{"formula": "H-terminated Ge(111) (one H per surface Ge atom)", "case": "etch step (*Ge)GeH(OH)2 + HF(g) + H2O(g) → *GeH + GeHF(OH)2(g) + H2O(g) (HF breaking the last Ge-Ge back bond, with H2O as the proton's relay), simulation cell of 1.25 nm²", "xc": "HSE06-D3(BJ)//r²SCAN+rVV10 with a ωB97M-V cluster correction", "remark": "not checked against measurements", "co-adsorption energy of both molecules before reaction (negative if bound) [eV]": -1.02, "reaction energy (from the separated reactants to the separated products) [eV]": -0.05, "reaction energy (from the separated reactants to the adsorbed products, before desorption) [eV]": -0.60, "desorption energy of both gaseous products [eV]": 0.56}
{"formula": "gas-phase oxidative addition of GeH₄ to Pt(CH₃)₂(CO)₂ to form PtH(GeH₃)(CH₃)₂(CO)₂", "xc": "PW6B95-D3(BJ)//ωB97X-D3(BJ)", "remark": "the same calculation in ωB97M-V missed its lab check on activation energies", "activation enthalpy at 298 K (from separated reactants, singlet path) [kJ/mol]": 88.3}
{"formula": "transformation of H₂O₂ plus SiF(OH)₃ into H₂O plus SiF(OH)₂(OOH) under aqueous conditions", "case": "in pure water, 1 M undissociated molecules, continuum solvation only", "xc": "ωB97M-V/SMD//B3LYP-D4", "remark": "checked against only a few measurements", "Gibbs energy of reaction at 25 °C [kJ/mol]": 30.2, "electronic energy of reaction [kJ/mol]": 16.8}
{"formula": "splitting of chemisorbed SiCl₂F₂ into adsorbed SiClF₂ and a chlorine adatom on Si-terminated Mo₅Si₃(110)", "xc": "rev-vdW-DF2", "remark": "not checked against measurements", "reaction energy (each species adsorbed separately) [eV]": -1.45}
{"formula": "amorphous HfO₂ with a surface OH density of 6.7 nm⁻²", "case": "band of the bend of OH bonded to Hf (mixed with the Hf-O stretch of OH bonded to Hf; bend of OH bonded to two Hf; one mode per cell) at the reacting site before the step O-H* + SiMe3(NMe2) → O-SiMe3* + HNMe2, in-plane cell area of 1.2 nm²", "xc": "PBEsol", "remark": "such values missed their lab check in r2SCAN+rVV10; one small patch, and a learned potential made the glass; less sure, as it couples to atoms that were held", "harmonic wavenumber [cm-1]": 529}
{"formula": "non-crystalline Si₂N₂O with functional groups at areal densities of 1.7 nm⁻² (NH₂), 3.4 nm⁻² (OH) and 3.4 nm⁻² (NH)", "case": "etch step (*NH)2(*O)SiF + HCl(g) → (*NH)2SiClF + *OH (HCl breaking the Si-O back bond), reactant geometry at the Si center: r(Si-F) = 1.59 Å, r(Si-O) = 1.64 Å, r(Si-N) = 1.69, 1.71 Å, the 1.64 Å bond dissociates, in-plane cell area 1.18 nm²", "xc": "RPBE//r²SCAN+rVV10", "remark": "not checked against measurements; its edge-sharing tetrahedra may be unusually reactive; one patch of a glass that a learned potential made; one site of one small amorphous model; the surface is metastable, as it has a lower form", "reaction energy (from the separated reactants to the product) [eV]": 0.20}
{"formula": "cubic tantalum monocarbide", "sg": "Fm3̄m, cubic", "case": "Pᵢ migration, P_C at rest (C ejected), p(PH₃) = p(H₂) = 1 bar, infinite dilution, compound formation suppressed", "xc": "RPBE + harmonic transition-state theory on rescaled r²SCAN geometries and vibrations", "remark": "not checked against measurements; the small cell strains the interstitial, raising its energy; the small cell strains the saddle, raising its energy; reaching this path from the most stable site may cost more", "log10 of the permeability in atoms/(m s) (100 °C)": -107.3, "log10 of the permeability in atoms/(m s) (400 °C)": -49.3, "log10 of the permeability in atoms/(m s) (800 °C)": -22.3}
{"formula": "gas-phase dissociation Ni(OH)(hfac)⁺ → Ni(OH)⁺ + hfac", "case": "hfac: hexafluoroacetylacetonato", "xc": "ωB97M-V//ωB97X-D3(BJ)", "remark": "not checked against measurements; a ground state's spin is unsure; spin-contaminated", "dissociation energy at 0 K [eV]": 2.96}
{"formula": "amorphous mixed oxide of indium, gallium and zinc in the atomic proportions 2:1:2", "case": "O atom (bonded to 3 In and 1 Zn; 2.73 Å from the defect) at an O vacancy holding one H (charge +1; as H on metal; the missing O was bonded to 2 In and 1 Zn; nearest metals In at 2.0 Å, Zn at 2.1 Å, In at 2.1 Å, Zn at 2.9 Å and Ga at 3.6 Å)", "xc": "r2SCAN", "remark": "such values missed their lab check; a learned potential made the glass", "quadrupole coupling C_Q of ¹⁷O [MHz]": -1.76, "field-gradient asymmetry η": 0.57}
{"formula": "cyclo[CH₂CH₂CH₂CHCH₂CH₂CHCH]* → cod* + H* on Rh(100)", "case": "cod: 1,5-cyclooctadiene", "xc": "harmonic transition-state theory on rev-vdW-DF2", "remark": "this method missed its lab check on barriers", "log10 of the forward rate constant in s⁻¹ (200 °C)": 9.4, "log10 of the forward rate constant in s⁻¹ (300 °C)": 10.1, "log10 of the forward rate constant in s⁻¹ (400 °C)": 10.6, "log10 of the backward rate constant in s⁻¹ (300 °C, per site at unit coverages)": 6.0}
{"formula": "hydroxylated (101) face of α-cristobalite SiO₂ with 4.9 OH nm⁻² present as single silanols", "case": "band of the rock of CH3 bonded to Ga (the higher in wavenumber of 2 such; 2 modes per cell) at the reacting site after the step Hf-O-H* + GaMe3 → Hf-O-GaMe2* + CH4 (earlier: HfCl4 binds at O-H and loses Cl as HCl, then H2O replaces the grafted group's Cl with OH, releasing HCl (three times)), in-plane cell area of 1.6 nm²", "xc": "r²SCAN+rVV10", "remark": "such values missed their lab check in r2SCAN+rVV10; the product may have lower forms", "harmonic wavenumber of the band's lowest mode [cm-1]": 751, "harmonic wavenumber of the band's highest mode [cm-1]": 773, "harmonic wavenumber (as seen by a field normal to the surface) [cm-1]": 767, "harmonic wavenumber (as seen by a field parallel to the surface) [cm-1]": 754}
{"formula": "an interstitial O2 molecule in amorphous In-Ga oxide (In:Ga = 3:1)", "case": "at a site beside a void where it rests at charge 0 as a triplet O2 molecule, with O bonded to In at 2.36 Å, and O bonded to In at 2.50 Å", "xc": "DD-PBE0", "remark": "a learned potential made the glass; not checked against measurements, and a related check on crystals missed; one site in one model; includes a lasting rearrangement of the glass", "transition level below conduction band (-1/-2) [eV]": 0.60}
{"formula": "m-ZrO₂(1̄11) fluorinated to 18.0 F per nm²", "case": "reaction Zr(OiPr)4* → Zr vacancy + Zr(OiPr)4(g) at a top Zr atom (originally bonded to 6 F; already out on the surface, 6.4 Å from its lattice site), after surface restructuring, in a cell of 1.33 nm²", "xc": "rev-vdW-DF2//r²SCAN+rVV10", "remark": "not checked against measurements; includes a rearrangement of the surface; the surface has many rebuilt forms, and lower ones may exist; the surface is metastable, as it has a lower form", "desorption energy of the etch product [eV]": 3.38}
{"formula": "the reaction AlH3(N(CH3)3)* → AlH2(N(CH3)3)* + H* on Al-terminated Al3Ti(110) precovered with 6.4 I per nm²", "case": "1.4 nm² cell", "xc": "rev-vdW-DF2", "remark": "this method missed its lab check on clean surfaces' barriers; an adsorbed state may be short-lived; the layer has a lower arrangement that the search missed", "activation barrier from the adsorbed reactant [eV]": 0.18}
{"formula": "amorphous mixed oxide of indium, gallium and zinc in the atomic proportions 2:3:1", "case": "mean spectrum of 8 random O atoms, defect-free, melt-quenched sample 4, broadened by 1 eV, energy scale aligned to the experimental peak of ZnO", "xc": "LAK with a full core hole on r²SCAN geometries", "remark": "such values missed their lab check; a learned potential made the glass", "onset of the O K-edge absorption (where the cross-section reaches 0.25 Mb) [eV]": 532.09, "centroid of the O K-edge absorption (over 528 to 548 eV) [eV]": 538.55, "peak energy of the O K-edge absorption (1st of 2 peaks) [eV]": 533.6, "peak energy of the O K-edge absorption (2nd of 2 peaks) [eV]": 536.4}
{"formula": "Zn on Ta's site in amorphous Ta39Al14N47", "case": "mean over sites", "xc": "PBEsol on r²SCAN geometries", "remark": "not checked against measurements; a learned potential made the glass", "substitution energy (against bulk Zn and bulk Ta) [eV]": 2.16}
{"formula": "amorphous Ga-Zn oxide (Ga:Zn = 5:1)", "case": "O atom (of a hydroxyl; neighbours Ga at 1.85 Å (which has 4 O), Zn at 2.12 Å (4 O); H at 0.982 Å; 0.98 Å from the defect) at interstitial H (charge +1; as a hydroxyl; nearest metals Ga at 2.3 Å, Zn at 2.4 Å, Zn at 2.8 Å, Ga at 3.0 Å and Ga at 3.3 Å)", "xc": "r2SCAN", "remark": "not checked against measurements; a learned potential made the glass; without the cell's charged background, about 0.2 eV higher per unit of positive charge; with the core hole its sign may differ", "initial-state O 1s binding-energy shift (relative to its element's mean in the defect-free film) [eV]": 0.50, "initial-state O 1s binding-energy shift (relative to the same atom without the defect) [eV]": 0.95}
{"formula": "ordinary Ge–Ge bond with 2 extra H atoms near the interface of GeO₂ with Ge(001)", "case": "1.1 Å from interface 1 on the Ge side", "xc": "HSE06", "remark": "one site in one model", "net spin moment (charge state 0) [μB]": 0.00}
{"formula": "extra cobalt atom in compacted amorphous SiO₂", "case": "cell average, taking the minimum-energy configuration from each cell", "xc": "DD-PBE0 on r²SCAN geometries", "remark": "not checked against measurements; the glass is a bond-switching model; charge or spin leaves the guest in some cells; an electronic state is unsure", "transition level above valence band (+3/+2) [eV]": 0.07}
{"formula": "the aqueous cleavage of the Si-O bond of Si(OSiH3)(OH)F-OSiH3 (a cluster model of SiO2) by two HF", "case": "3 further explicit waters, etchant at 1 mol/L, its parts already together, an alternative to the lowest path found, associative path", "xc": "PBE0-D3(BJ)/SMD//B3LYP-D4", "remark": "this method missed its lab check", "Gibbs energy barrier at 25 °C (largest rise from the reactants or any minimum reached first) [kJ/mol]": 53.2}
{"formula": "bare GaN(10-10)", "case": "band of the antisymmetric N-C stretch of CH3 bonded to N (one mode per cell) at the reacting site after the step SiMe3(NMe2) → SiMe3* + NMe2*, 1.0 nm² cell", "xc": "PBEsol", "remark": "not checked against measurements; the product may have lower forms", "infrared intensity (per cell, field normal to the surface) [km/mol]": 0.0}
{"formula": "S substituting for Mo at the tetragonal MoSi₂(110)/N-terminated WC-type TaN(0001) coincidence interface", "case": "0.71 nm² of interface per solute atom, surface cell ratio 4:9, relative rotation 0.1°, residual TaN strain 2.8% / 2.5%", "xc": "PBEsol", "remark": "the same calculation in r2SCAN missed its lab check; an idealized interface, with no sites tried inside the TaN; the fracture surfaces are metastable", "Rice-Wang change in the work of separation per solute atom (negative if embrittling) (solute on the MoSi2 fracture surface) [eV]": -3.37}
{"formula": "orthorhombic zirconium disilicide", "sg": "Cmcm, orthorhombic", "case": "substitutional W impurity at the Zr site, rich limits from the elemental reference phases or the onset of spontaneous vacancy formation, neglecting secondary compound phases", "xc": "RPBE on r²SCAN geometries", "remark": "not checked against measurements", "solution energy (Zr-rich, W from bulk W) [eV]": 2.49, "solution energy (Si-rich, W from bulk W) [eV]": 0.83}
{"formula": "gaseous Ga(OMe)2", "case": "name: dimethoxogallium", "xc": "binary-encounter-Bethe (BEB) theory on G0W0 levels//ωB97X-D3(BJ)", "remark": "not checked against measurements", "total electron-impact ionization cross section at 10 eV [Å²]": 0.126, "total electron-impact ionization cross section at 12 eV [Å²]": 0.640, "total electron-impact ionization cross section at 15 eV [Å²]": 1.81, "total electron-impact ionization cross section at 20 eV [Å²]": 4.44, "total electron-impact ionization cross section at 30 eV [Å²]": 8.32, "total electron-impact ionization cross section at 50 eV [Å²]": 11.9}